1. orthorhombic KCuS(001) surface in Pnma, thickness t = 12.4 Å: HSE calculated band gap Eg 2.3 eV
2. cubic YbPdCu4 in F-43m, Pt on the Cu site, 1/16 substitution: r²SCAN ΔE_sub -1.1 eV